Calculated properties

When Ag2Ca3Ga4 (space group C2/m, #12) is calculated with r2SCAN, the elastic constant C11 is 98.2 GPa, the elastic constant C12 is 40.4 GPa, the elastic constant C13 is 25.7 GPa, the elastic constant C22 is 113 GPa, the elastic constant C23 is 37.1 GPa and the elastic constant C33 is 94.4 GPa.

We ran r2SCAN+rVV10 on C4H4O2N2 (space group P-1) and found that its valence-band hole effective mass at an angle of 14° to c is 4.9 m_e, its hole mass 3° off the (010) normal is 6.2 m_e and its effective mass of holes at 19° to the bc-plane normal is 27 m_e.

When Au4Bi2Ge (space group P21/m, #11) is calculated with HSE06, the computed band-gap energy is 0.00 eV.

When NOSrY (space group Pbcm, #57) is calculated with r2SCAN, the ⟨q_Bader⟩(Sr) is 1.51 e, the ⟨q_Bader⟩(Y) is 1.99 e, the ⟨q_Bader⟩(O) is -1.52 e and the ⟨q_Bader⟩(N) is -1.98 e.

We ran r2SCAN on Ga12La2Pt7 (space group P-6, #174) and found that its ħω_p is 3.50 eV, its square root of the mean-square Fermi velocity is 5.94 ×10⁵ m/s, its bulk resistivity × electron mean free path is 25.5 ×10⁻¹⁶ Ω m², its ω_p,min is 2.02 eV, its maximum plasma energy ħω_p is 5.35 eV and its ρλ product along the best axis is 11.8 ×10⁻¹⁶ Ω m².

When AlAu11Ba (space group C2/m, #12) is calculated with r2SCAN, the ⟨q_Bader⟩(Ba) is 1.41 e, the ⟨q_Bader⟩(Au) is -0.31 e and the ⟨q_Bader⟩(Al) is 1.96 e.

When As2Cu4K (space group R-3m, #166) is calculated with r2SCAN, the electron occupation of the 3p subshell per potassium atom is 6.0, the E_F-referenced center of mass of the occupied K 3p partial DOS is -14.82 eV, the electron occupation of the 3d subshell per copper atom is 9.8, the E_F-referenced center of mass of the occupied Cu 3d partial DOS is -3.01 eV, the electron occupation of the 4s subshell per arsenic atom is 1.7 and the E_F-referenced center of mass of the occupied As 4s partial DOS is -11.21 eV.

When Ba(H2PO2)2 (space group Ccce) is calculated with r2SCAN+rVV10 shifted to the HSE06 gap, the refractive index in the long-wavelength limit is 1.64, the high-frequency dielectric constant ε_∞ is 2.69, the n at 589 nm is 1.66, the long-wavelength Δn is 0.013, the birefringence at 589 nm is 0.013 and the Abbe number is 57.